Calculated properties

Ge(111), with one H on each top Ge atom, ordered monolayer of the alkyne C20H38 (Ge-H* + R-C≡CH → Ge-CH=CHR*, R = octadecyl), 4.81 molecules per nm², 2 per cell
functional: r2SCAN+rVV10 on rev-vdW-DF2 geometries
remark: this kind of calculation missed its lab check; such changes were mostly too negative
work function shift ΔΦ on coating (vacuum-level step, excluding band bending): -1.11 eV

aqueous-phase B–O bond scission by H2O, assisted by H₃PO₄, in the B(OH)F–OSi(OH)₃ cluster model of borosilicate glass, 1 M etchant, 3 more waters treated explicitly, associative channel
functional: PBE0-D3(BJ)/SMD//B3LYP-D4
remark: this method missed its lab check; no saddle was found, so a constrained structure stands in for it
ΔG(TS4) vs. separated reactants (B–O cleavage, 25 °C): 36.4 kJ mol⁻¹

monoclinic ZrO₂ [P2₁/c], substitutional Sc on the Zr site, charge +1, spin 1, about C1 symmetry, nucleus: O with 3 Zr at 2.04 to 2.23 Å, 2.65 Å from the atom with the most spin
functional: r2SCAN on HSE06 geometries
remark: a lower, rearranged state exists
¹⁷O quadrupolar coupling constant C_Q: -1.74 MHz
spin-up minus spin-down electron count in the atom's Voronoi cell: 0.095 electrons

isolated slab with 8 metal-atom layers built from bulk antipolar Pbca Hf₀.₅Zr₀.₅O₂ in the (210) orientation, indexing cell: 10.0 × 5.2 × 5.1 Å, cation order: alternating Hf/Zr planes, H₂O coverage: 3 per 73 Å² cell on each face
functional: r2SCAN+rVV10
remark: not checked against measurements; sensitive to the arrangement of H
cation interlayer relaxation Δd_1,2 vs. bulk (counted from the higher-E_vac surface): -2.7 %
cation interlayer relaxation Δd_2,3 vs. bulk (counted from the higher-E_vac surface): 1.1 %
cation interlayer relaxation Δd_3,4 vs. bulk (counted from the higher-E_vac surface): -0.6 %
cation interlayer relaxation Δd_4,5 vs. bulk (counted from the higher-E_vac surface): 0.5 %
cation interlayer relaxation Δd_5,6 vs. bulk (counted from the higher-E_vac surface): -0.6 %
cation interlayer relaxation Δd_6,7 vs. bulk (counted from the higher-E_vac surface): 1.1 %

amorphous gallium zinc oxide with an atomic Ga:Zn ratio of 1:5, Zn atom (bonded to 4 O at 1.90 to 2.14 Å), sample 6, generated by quenching, no defect introduced
functional: LAK on r2SCAN geometries
remark: such values missed their lab check; a learned potential made the glass
electric quadrupole interaction constant C_Q(⁶⁷Zn): 25.4 MHz

amorphous HfAl2O5, one Kr atom
functional: r2SCAN+rVV10
remark: not checked against measurements; a learned potential made the glass; in some cells one of the path's saddles is unconfirmed, so the barrier may be too low, or a lower path may be missing, or counted from a lower form of the glass
median E_a for diffusion (highest transition state on the easiest route through the glass vs. the most stable site, n = 5 cells): 4.31 eV
diffusion activation barrier E_D with zero-point vibrational energy (deepest well to the highest point on the easiest path through the amorphous matrix, median for 5 cells): 4.31 eV

cubic diamond (C), substitutional Na atom, charge 0, spin 3/2, about Td symmetry, nucleus: C with 4 C at 1.48 to 1.55 Å, 1.48 Å from the atom with the most spin, mean of 12 alike
functional: r2SCAN on HSE06 geometries
spin-up minus spin-down electron count in the atom's Voronoi cell: -0.004 electrons

alpha-Al₂O₃ [R3̄c], pair made of substitutional Ge on the Al site and an O-site vacancy, spin magnetic moments of 1 and 0 μB in charge states +2 and +1, respectively
functional: r2SCAN + one-dimensional multiphonon theory with HSE06 coupling
remark: one charge is never the lowest (negative U); depends on where the coupling is taken; such values missed their lab check badly, and real capture can be far faster
σ_p(T = 300 K) for direct multiphonon capture of a hole at a defect of charge +1: 1.2e-18 cm²

gas-phase ligand-exchange reaction Mo(CH₂CHCH₂)₄ + Si₂H₆ → MoH(CH₂CHCH₂)₃ + CH₂CHCH₂SiH₂SiH₃
functional: transition-state theory with Eckart tunneling on PBE0-D3(BJ)//ωB97X-D3(BJ)
remark: not checked against measurements; part of the path wasn't followed, so the barrier may be higher
log₁₀ of the second-order rate constant (cm³ molecule⁻¹ s⁻¹) in the infinite-pressure limit at 100 °C: -30.0
log₁₀ of the second-order rate constant (cm³ molecule⁻¹ s⁻¹) in the infinite-pressure limit at 200 °C: -26.7
log₁₀ of the second-order rate constant (cm³ molecule⁻¹ s⁻¹) in the infinite-pressure limit at 300 °C: -24.5
log₁₀ of the second-order rate constant (cm³ molecule⁻¹ s⁻¹) in the infinite-pressure limit at 400 °C: -22.9

a-SiO₂ with a surface Si-CH₃ concentration of 4.1 × 10¹⁴ cm⁻², etch step (*O)2Si(CH3)2 + HF(g) + NH3(g) → (*O)SiF(CH3)2 + *OH + NH3(g) (HF breaking the Si-O back bond, with NH3 as the proton's relay), at the silicon atom that originally has 1.64 and 1.65 Å Si-O bonds and 1.84 and 1.85 Å Si-C bonds, losing the 1.64 Å bond, 1.45 nm² per cell
functional: HSE06-D3(BJ)//r2SCAN+rVV10
remark: not checked against measurements; may include the release of crowding strain; one patch of a glass that a learned potential made; one site of one small amorphous model
ΔE (separated reactants → separated products): -0.36 eV
energy of reaction from infinitely separated reactants to surface-bound products prior to desorption: -1.01 eV

the reaction Ir(hfac)(CO)2(g) + 5/2 N2H4(g) → Ir(s) + 2 CO2(g) + 5 HCN(g) + 6 HF(g), hfac: hexafluoroacetylacetonate
functional: r2SCAN+rVV10//rev-vdW-DF2
remark: this method missed its lab check, putting depositions too far uphill
ΔE_rxn (electronic): 1.93 eV
Gibbs free energy change at 200 °C for gaseous reactants and products each at 1 bar: -5.75 eV
Gibbs free energy change at 300 °C for gaseous reactants and products each at 1 bar: -7.18 eV
Gibbs free energy change at 400 °C for gaseous reactants and products each at 1 bar: -8.61 eV

clean (101̄0) surface of wurtzite ZnO, O atom (bonded to Mo, and to Zn of the surface) of intact adsorbed MoO2Cl2, adsorption density 0.75 nm⁻²
functional: r2SCAN ΔSCF on r2SCAN+rVV10 geometries
remark: not checked against measurements; partly dissociated, with a bond stretched by over 18%; at best metastable, as a reacted form is lower; less sure, as electrons probably drifted into a level that the hole pulls down
ΔBE(O 1s) vs. O bonded to Mo in MoO₂Cl₂(g): -2.01 eV
core-hole screening part of the O 1s CLS relative to O bonded to Mo in an isolated MoO₂Cl₂ molecule: -1.52 eV

pseudomorphic Si0.5Ge0.5 on Si(001), Si atom (bonded to 2 Si at 2.35 to 2.59 Å and 2 Ge at 2.38 to 2.49 Å; 2.1 Å from the defect's centre; 3.5 Å into the Si0.5Ge0.5 from the interface) at a Ge vacancy (charge -2; 2.1 Å into the Si0.5Ge0.5 from the interface) in a stack
functional: HSE06
remark: one small model of the interface
IAO partial charge on Si in the ground state: 0.00 e

a single O adatom on bare anatase TiO2(101)
functional: r2SCAN+rVV10
remark: this method missed its lab check on barriers
activation energy for surface diffusion by hopping, second-lowest-barrier direction: 1.538 eV

cubic SrTiO₃ (Pm-3m) with Sb at 6.25% of the Ti positions and a dopant density of 1.0 × 10²¹ /cm³, periodically repeated neutral dopants, lattice constants fixed at the undoped r2SCAN values
functional: r2SCAN
remark: the same calculation in HSE06 missed its lab check; forms that distort the whole host were lower
change in the electron optical mass on including SOC (rigid bands of the undoped host filled with as many electrons): 1 %

SiH(CH₃)₃* → Si(CH₃)₃* + H* on Mo(110) precovered with 5.3 Br/nm², slab area 1.12 × 10⁻¹⁴ cm² per cell
functional: r2SCAN+rVV10//rev-vdW-DF2
remark: the same calculation in rev-vdW-DF2 missed its lab check on clean surfaces' barriers; the layer rearranges into a higher form than its reference, and a lower one may exist; the clean surface's value is doubtful; it binds differently on the clean surface
transition-state destabilisation relative to the clean surface, both energies referenced to the gas (positive = less stable): -0.04 eV

PtAl₂ [Fm3̄m], CaF2-type, uniaxial tensile stress along [111] superimposed on a fixed hydrostatic pressure of 8 GPa, other stresses relaxed, stress and strain measured from the pressurized state
functional: r2SCAN
remark: past the first instability in r2SCAN
true stress at 22.5% tensile strain: 19.8 GPa
true stress at 25% tensile strain: 21.6 GPa
true stress at 27.5% tensile strain: 23.0 GPa
true stress at 30% tensile strain: 24.0 GPa
true stress at 32.5% tensile strain: 24.7 GPa
true stress at 35% tensile strain: 24.6 GPa

reaction ScCp2Cl* + H* → ScCpCl* + CpH* on Al/Sc-terminated Al3Sc(111) precovered with 10.3 H per nm², slab area 2.03 × 10⁻¹⁴ cm² per cell
functional: optB88-vdW//rev-vdW-DF2
remark: the same calculation in rev-vdW-DF2 missed its lab check on clean surfaces' barriers; only an estimate, as no saddle converged; the clean surface's cell may differ in width; the clean surface's value is doubtful; it binds differently on the clean surface
transition-state destabilisation relative to the clean surface, both energies referenced to the gas (positive = less stable): 1.25 eV

splitting of surface-bound MoF₆ into adsorbed MoF₅ and one fluorine adatom on the silicon-terminated (112) face of tetragonal MoSi₂ precovered with 19.4 molybdenum atoms per square nanometer, slab area 1.24 × 10⁻¹⁴ cm² per cell
functional: r2SCAN+rVV10//rev-vdW-DF2
remark: the same calculation in rev-vdW-DF2 missed its lab check on clean surfaces' barriers; it binds differently on the clean surface; the clean surface's value is doubtful; further bonds break past the saddle
transition-state destabilisation relative to the clean surface, both energies referenced to the gas (positive = less stable): -3.57 eV

charge-compensated Al/Gd co-doped polar orthorhombic Hf₀.₅Zr₀.₅O₂ (Pca2_1) with Al on 3.12% and Gd on 3.12% of cation sites and vacancies on 1.56% of O sites, σ = 0, single SQS configuration, Hf₁₅Zr₁₅AlGdO₆₃
functional: r2SCAN+rVV10
effective coordination number of Gd: 6.8
mean bond length around Gd: 2.290 Å
effective coordination number of O: 3.3
mean bond length around O: 2.125 Å

Si on S's site in free-standing monolayer GaS
functional: r2SCAN+rVV10
charge state with the lowest formation energy at midgap E_F: 0.00 e

shorted ferroelectric capacitor with P4mm PbZr₀.₅Ti₀.₅O₃(001) meeting the terminal Co plane of CoAl(001) at both interfaces, 16 cation planes thick, ending in (Zr,Ti)O2 below and PbO above, ordered alloy, CsCl-type CoAl strained to fit the film, abrupt single-domain model
functional: PBEsol on r2SCAN+rVV10 geometries
remark: not checked against measurements; sensitive to spin; a band edge is near the Fermi level in r2SCAN+rVV10, so carriers may spill into the film
difference in average electron barrier height of the two interfaces (polarization up minus down): 0.06 eV

Cd-doped layered hexagonal ZnO (25% of cation sites, layers held flat), Zn₃₆Cd₁₂O₄₈ SQS supercell, one configuration, coherent with wurtzite (0001) at +3% biaxial strain
functional: r2SCAN+rVV10
effective coordination number of Zn: 3.6
mean bond length around Zn: 1.958 Å
effective coordination number of Cd: 4.4
mean bond length around Cd: 2.188 Å
effective coordination number of O: 3.6
mean bond length around O: 1.999 Å

ZrBr₄* + SiI₃* → ZrBr₃* + SiBrI₃* on the Si-terminated ZrSi₂(021) surface, Miller indices referred to axes c < a < b
functional: r2SCAN+rVV10//rev-vdW-DF2
remark: the same calculation in rev-vdW-DF2 missed its lab check; only an estimate, as no saddle converged; the top lies below the separated reactants or products
reaction barrier referenced to the separately adsorbed reactants: 0.15 eV

amorphous gallium zinc oxide with an atomic Ga:Zn ratio of 2:1, O atom (of a hydroxyl; neighbours Ga at 1.86 Å (which has 4 O), Zn at 1.93 Å (4 O); H at 1.001 Å; 1.0 Å from the defect) at interstitial H (charge +1; as a hydroxyl; nearest metals Zn at 2.3 Å, Ga at 2.4 Å, Zn at 2.6 Å, Zn at 2.8 Å and Ga at 3.1 Å), spectral broadening 1 eV, measured ZnO peak used as the energy calibration standard
functional: LAK with a full core hole on r2SCAN geometries
remark: not checked against measurements; a learned potential made the glass
σ_peak (O K-edge absorption, 1st of 2 peaks): 1.43 Mb
maximum cross-section σ_max of O K-edge absorption peak 2 of 2: 0.42 Mb

gaseous Bi(NMe2), name: (dimethylamido)bismuth
functional: binary-encounter-Bethe (BEB) theory on G0W0 levels//ωB97X-D3(BJ)
remark: this method missed its lab check; a ground state's spin is unsure
maximum total electron-impact ionization cross section: 14.2 Å²

bare GaP (110) surface, reaction GaCl3(g) → GaCl2* + Cl* (dissociative adsorption; GaCl2 goes to the P atom and Cl to the Ga atom) at two bonded surface atoms (bare Ga and bare P), simulation box cross-sectional area: 1.25 nm2
functional: r2SCAN+rVV10
remark: its k-points omit Γ, so the gap may be too wide
energy of the slab's highest occupied state with respect to vacuum prior to reaction: -5.79 eV
energy of the slab's lowest unoccupied state relative to the vacuum level before reaction: -3.92 eV

H–Si(100)(2×1) with one Si–H bond per dimer atom, O atom (in C5H7NiO2; bonded to C and Ni; one of 2 alike) of the adsorbed product of the step Si-H* + Ni(acac)2 → Si-Ni(acac)* + Hacac, adsorption density 0.85 nm⁻²
functional: HSE06 ΔSCF on r2SCAN+rVV10 geometries
remark: not checked against measurements; the product may have lower forms
core-level O 1s binding-energy shift (relative to O bonded to C and Ni in gaseous Ni(acac)2): -1.30 eV

InP, pair made of substitutional Mg on the In site and substitutional Si on the In site, charge 0, atom: Si with 4 P at 2.27 to 2.30 Å, part of the defect
functional: PBEsol ΔSCF on r2SCAN geometries
remark: such values missed their lab check; one k-point can split like atoms by about 0.3 eV; the frozen core may make Si's shifts 10 to 20% too large
ΔE_B(Si 2p) relative to Si_In (q = +1): -0.26 eV

BiSbTe₃ [P2/m], Li interstitial defect, chemically ordered alloy
functional: HSE06
minimum Li–Te interatomic distance in charge state +1: 2.90 Å

initially adsorbate-free Al(100) slab with F added at an areal density of 0.8 nm⁻², recoil ejection of F from the surface, 5.873 eV F recoil perpendicular to and away from the surface, outermost site, 2 F–Al surface bonds, cell area 1.27 nm², 0 K, one run
functional: r2SCAN molecular dynamics
remark: the fragment may still share charge with the slab where its flight was stopped
ΔE_pot(t = 7.15 fs): 0.82 eV
ΔE_pot(t = 15.15 fs): 2.06 eV
ΔE_pot(t = 22.84 fs): 2.88 eV
ΔE_pot(t = 33.65 fs): 3.62 eV
ΔE_pot(t = 46.44 fs): 4.13 eV
ΔE_pot(t = 58.4 fs): 4.43 eV

α-AlF₃ (011̄2) surface with one additional AlF₃ unit on it, reaction Al(dmae)2* + F* + Hdmae(g) → Al(dmae)3* + HF(g) (dmae = 2-dimethylaminoethoxide) at the added Al atom (originally bonded to 5 F), periodic surface cell, 1.92 nm² in area
functional: HSE06-D3(BJ)//r2SCAN+rVV10
remark: not checked against measurements
reaction energy ΔE for taking up the ligand: -0.24 eV